crystal & space group & theory & calculated VBM–CBM gap [eV] \\
\hline
AlLa$_{2}$Si$_{2}$ & Immm & r2SCAN & 0.00 \\